Computed values

clean Cu(111) vs. a-Si3N4 bearing 4.3 NH2/nm² and 4.3 NH/nm², initial uptake of tetrakis(tert-butoxo)hafnium after the inhibitor 3-hexyne (100 Pa; a full layer wherever it stays), precursor partial pressure 10 Pa / transition-state theory on rev-vdW-DF2//r²SCAN+rVV10 (no better than guessing on published processes) (remark: this method missed its lab check on sticking probabilities; first steps on ideal surfaces, not a film's selectivity; one patch of a glass that a learned potential made; the limits are for a further step that takes 1 s or no time; the slab has a lower form; this approach missed its lab check on selectivity; uptake on Cu(111) is rough) / lower estimate of log10 of the relative uptake rate, Cu(111) vs. Si3N4, at T = 350 °C -4.1 / maximum log10 ratio of uptake rates, Cu(111) over Si3N4, at 350 °C (upper bound) 0.2